We ran PBE+D3(BJ) on tin magnesium oxide (SnMgO2) [P4mm] and found that its atomic volume is 17.1 Å³ per atom.

When Sn2SSe [Pmn2_1] is calculated with DFT (LDA), the atomic volume is 24.3 Å³ per atom.

We ran DFT (r2SCAN) on Ge3C [P2/m] (+2.4% biaxial strain in the (001) plane) and found that its d_max from C to its first coordination shell is 1.503 Å and its relative change in the (001) interplanar spacing is -1.460 %.

When zincblende TaC is calculated with DFT-PBEsol, the E_form is -0.05 eV per atom. In experiments on TaC (Fm-3m), the formation enthalpy is -142 kJ/mol (298 K).

We ran DFT-PBE on an ultrathin sheet of tungsten oxide (WO2) and found that its conduction band minimum below the vacuum level is 4.97 eV.

When lead lanthanum zirconium oxide (PbLa2ZrO6) [P2_1/c] is calculated with HSE06@PBE, the calculated E_g is 1.95 eV.

When KLaTi2O6 [Fm-3m] is calculated with hybrid DFT (HSE06), the calculated E_g is 3.27 eV.

We ran DFT-PBEsol on zirconium tantalum niobium nitride (ZrTaNb4N6) [C2/m] (at 5 GPa) and found that its D(E) averaged from about 0.4 eV below to about 0.4 eV above E_F is 0.320 states/eV per atom.

We ran DFT-PBEsol on scandium aluminum nitride (ScAlN2) [P4/mmm] and found that its Voigt–Reuss–Hill shear modulus is 177.7 GPa, its aggregate Young's modulus Y (VRH) is 422.8 GPa, its single-crystal elastic constant C11 is 487.5 GPa, its single-crystal elastic constant C12 is 65.05 GPa and its single-crystal elastic constant C13 is 133.4 GPa.

When WMoS4 [P-6m2] is calculated with DFT (LDA) (remark: doubtful: it includes the strain energy of another functional's geometry), the E_form is -1.06 eV per atom.

We ran DFT-PBE on HfSi4Ge5 [I-4m2] and found that its E_form is 0.17 eV per atom.

When cesium manganese nickel iodide (Cs2MnNiI6) [P-3m1] (-3.6% uniaxial strain along [1-100]) is calculated with B3LYP, the total magnetic moment per atom is 0.30 μB per atom.

When copper cadmium tin oxide (Cu2CdSnO4) [C2/m] (-2% biaxial strain in the (001) plane) is calculated with PET-MAD-S 1.6 (machine-learned potential), the atomic volume is 13.7 Å³ per atom.

When zirconium tin sulfide (ZrSnS4) [Imma] is calculated with DFT-PBEsol, the E_form is -1.09 eV per atom.

When cadmium zinc sulfide (CdZnS2) [P3m1] (-1.2% biaxial strain in the (10-10) plane) is calculated with revPBE, the calculated E_g is 1.41 eV.

When indium gallium aluminum phosphide (InGaAl3P5) [Imm2] (on the lattice of InGaAl3As5) is calculated with DFT-PBEsol, the electron band mass is 0.12 mₑ.